Calculated properties

| Formula | Space group | Case | Theory | Remark | Surface energy σ [J/m2] |
|---|---|---|---|---|---|
| Nb2SrO6(012) | P21/c | - | r²SCAN | - | 0.84 |
| Ag2SiAs2(110) | I-42d | - | r²SCAN | - | 0.51 |
| Re2WHfN6(101) | Amm2 | - | r²SCAN | - | 2.61 |
| ZnCd2HgMg4Sb16(231) | I222 | - | r²SCAN+rVV10 | may be polar | 0.54 |
| RhNbGe(101) | Pnma | - | r²SCAN+rVV10 | - | 2.64 |
| AcHO(102) | P4/nmm | - | r²SCAN | - | 0.67 |
| SnTiO4(310) | Pc | - | r²SCAN | - | 1.44 |
| Al2IrOs(311) | Fm-3m | - | r²SCAN | - | 2.99 |
| PtCo8(211) | I4/mmm | - | r²SCAN | - | 2.47 |
| NF3(20-21) | P63 | - | r²SCAN+rVV10 | - | 0.08 |
| PtNiO3(0001) | R-3 | - | r²SCAN | - | 0.83 |
| In2GeSe(102) | I-42d | - | r²SCAN+rVV10 | - | 0.64 |
| ordered Nb3Sn0.25Ge0.75(100) | Fm-3 | - | r²SCAN | - | 2.14 |
| GaSCl(0001) | P3m1 | - | r²SCAN+rVV10 | may be polar | 0.19 |
| ordered Mg2Ge0.5Si0.5(110) | Cmmm | - | r²SCAN | - | 0.73 |
| Mg2LaLi(101) | P42/mmc | - | r²SCAN | - | 0.90 |
| GaHg2CuTe4(101) | I-4 | - | r²SCAN+rVV10 | - | 0.46 |
| MoCrSe4(10-2) | Pm | - | r²SCAN+rVV10 | may be polar | 0.61 |
| Bi3Pb4(11-20) | P63/m | - | r²SCAN+rVV10 | - | 0.44 |
| Sn3As4(211) | P-43m | - | r²SCAN+rVV10 | may be polar | 0.72 |
| Ba2AuO4 | I4/mmm | (001) surface | r²SCAN | - | 0.52 |
| Ga10ON8 | P3m1 | (0001) surface | r²SCAN | - | 0.31 |
| PoO2(210) | Pa-3 | - | r²SCAN | perhaps lowered by a distortion | 0.46 |
| SrAcGaTiO6 | P42/mmc | (112) surface | r²SCAN | - | 1.59 |